Calculated properties

Task: estimate the r2SCAN-D4/SMD//B3LYP-D4 result for the aqueous cleavage of the Ge-O bond of Ge(OH)-OGeOH (a cluster model of GeO) by acid hydrolysis with H3O⁺ (3 further explicit waters, etchant at 1 mol/L, a second alternative to the lowest path found, associative path) (remark: this method missed its lab check).
Answer: Gibbs energy barrier at 25 °C (largest rise from the reactants or any minimum reached first) 36.8 kJ/mol

Task: estimate the RPBE result for O-vacancy defect near the interface of an amorphous Y$_2$O$_3$ film on amorphous SiO$_2$ (0.7 Å into the amorphous Y2O3 from interface 1, total charge 0, reaction: the O vacancy + H2 → 2 H on its cations) (remark: one path at one site in one model; the H2 is bound to the site; not checked against measurements).
Answer: reverse barrier 1.22 eV

Task: estimate the PBEsol ΔSCF on r2SCAN+rVV10 geometries result for a Si atom (in H3O2Si; bonded to 2 H and O, and to O of the surface) of the adsorbed product of the step O-SiH3* + H2O2 → O-SiH2(OOH)* + H2 (earlier: SiH3(NiPr2) binds at O-H and loses NiPr2 as HNiPr2) on α-cristobalite SiO$_2$(101) surface with 4.9 single silanol groups per nm² (surface coverage 0.61 nm⁻²) (remark: its lab check passed, but had no case like this; the product may have lower forms).
Answer: core-level Si 2p3/2 binding energy (from the vacuum level of the adsorbate-free surface, calibrated to one measured line) 107.66 eV and core-level Si 2p3/2 binding-energy shift (relative to the substrate's own line) -0.75 eV

Task: estimate the HSE06 ΔSCF on r2SCAN+rVV10 geometries result for a C atom (in C6H18N3Ti; bonded to 3 H and N; one of 6 alike) of the adsorbed product of the step Ti(NMe2)4 → Ti(NMe2)3* + NMe2* on bare Ge(100), with buckled dimers (p(2×2)) (coverage 0.78 per nm²) (remark: not checked against measurements; the product may have lower forms).
Answer: core-level C 1s binding-energy shift (relative to C bonded to 3 H and N in gaseous Ti(NMe2)4, a mean over 8 such atoms) -0.22 eV

Q: What does RPBE ΔSCF on r2SCAN+rVV10 geometries give for a surface Si atom (bonded to 3 Co and Si, and to Cl and Mo of the adsorbate; 0.1 Å above the adsorbate-free surface's top heavy atom) beside reacted MoOCl4 (split into Cl2MoO (on Co and Si), Cl (on Si) and Cl (on Co and Si)) on clean Si-Co-Si trilayer-terminated CoSi$_2$(111) (surface coverage 0.91 nm⁻²) (remark: its lab check passed, but had no case like this; other products may be lower)?
A: The core-level Si 2p3/2 binding energy (from the Fermi level, calibrated to one measured line) is 99.80 eV and the core-level Si 2p3/2 binding-energy shift (relative to the substrate's own line) is 0.31 eV.

Q: What does r2SCAN on r2SCAN+rVV10 geometries give for a surface Hf atom (bonded to 6 O, and to N of the adsorbate; 1.1 Å below the adsorbate-free surface's top heavy atom) beside intact adsorbed NH3 on OH-terminated m-HfO$_2$(001) (7.6 bridging OH nm⁻²) (surface coverage 0.95 nm⁻²)?
A: The Bader charge of Hf (ground state) is 2.63 e and the Bader charge of Hf (with the core hole, counting its charge) is 2.77 e.

Task: estimate the r2SCAN+rVV10//rev-vdW-DF2 result for Si$_3$H$_8$* splitting into SiH$_3$SiH$_2$* and SiH$_3$* on the (112) facet of tetragonal WSi$_2$, Si-terminated, with 6.4 Br per nm² preadsorbed (1.24 nm² of surface per periodic cell) (remark: the same calculation in rev-vdW-DF2 missed its lab check on clean surfaces' barriers; the layer has a lower arrangement that the search missed; the surface itself rearranges; the layer rearranges into a higher form than its reference, and a lower one may exist; DFT didn't follow the whole path).
Answer: energy of the transition state relative to the gas-phase reactant 1.24 eV and energy of the transition state less that on the clean surface, both relative to the gas 1.33 eV

Task: estimate the GGA-PBEsol result for the band of the bend of OH bonded to two Ir (mixed with the skeletal bend at CH bonded to two C and Ru; the lower in wavenumber of 2 such; one mode per cell) at the reacting site after the step Ru(EtCp)2 → C14H17Ru* + H* (Ru(EtCp)2 dissociates at a C-H bond of an ethyl's CH3) on Ir(111) with fcc-site O at one-quarter-monolayer coverage in a (2×2) arrangement (cell covering 1.0 square nanometres) (remark: not checked against measurements; the product may have lower forms).
Answer: infrared intensity (per cell, field normal to the surface) 0.3 km/mol